Formula, Symmetry, Functional, V/N [Å^3/atom]
Ba1 Cd1 F1 P1, "P4/nmm, no. 129", DFT-PBEsol, 21.6
Bi1 Li2 O6 Sb1, "R3, no. 146", PET-MAD-S 1.6+D3(BJ) (machine-learned potential), 10.7